1. AlB2-type yttrium diboride: DFT (r2SCAN) D(E) averaged from about 0.4 eV below to about 0.4 eV above E_F 0.296 states/eV per atom, direction-averaged Drude plasma frequency 5.208 eV, Drude plasma frequency for light polarized in the basal plane 5.399 eV, c-axis unscreened plasma energy 4.805 eV, direction-averaged ρλ 12.23 10⁻¹⁶ Ω m², basal-plane ρλ 11.18 10⁻¹⁶ Ω m²
2. AlAg2Ti [Fm-3m, #225]: DFT (PBEsol) (remark: without LO-TO splitting) maximum zone-center phonon frequency (no LO-TO splitting) 232 cm^-1